First-principles data

Task: estimate the r2SCAN result for Pb<sub>2</sub>Cd<sub>2</sub>SnSe<sub>5</sub> in R3m, #160 (R3m configuration, 25% heteroatomic pairs) (remark: doubtful).
Answer: E − E(R-3m order, 0% unlike pairs) -3.870 meV atom⁻¹